Simulation summary

Calculations on a surface Al atom (bonded to 2 O and F, and to Cl of the adsorbate; 1.6 Å below the adsorbate-free surface's top heavy atom) beside reacted BCl3 (split into BCl2 (on O) and Cl (on Al)) on am-Al$_{2}$O$_{3}$ with a surface F concentration of 7.2 at./nm² (0.90 nm⁻² coverage) with r2SCAN+rVV10 (remark: one small patch, and a learned potential made the glass; the surface is metastable, as it has a lower form; other products may be lower) yield a shortest Al–O bond length of 1.74 Å, a longest Al–O bond length of 1.80 Å, a bond length d(Al-F) of 1.78 Å and an aluminum–chlorine bond distance to the adsorbate of 2.09 Å.